MgZr<sub>3</sub>Ru<sub>2</sub> (space group #123) by r2SCAN → lattice constant a 3.300 Å, lattice constant c 10.28 Å, density 7.424 g/cm³, mean distance to the nearest neighbour 2.857 Å, mean distance from Zr to its 4 nearest neighbours 2.828 Å
Hf<sub>3</sub>Zr<sub>2</sub>SSe<sub>9</sub> (space group #8) by HSE06+D3 → lattice constant a 32.37 Å, lattice constant b 3.743 Å, lattice constant c 6.299 Å, density 6.358 g/cm³, mean distance to the nearest neighbour 2.638 Å, β of the conventional cell 90.10 °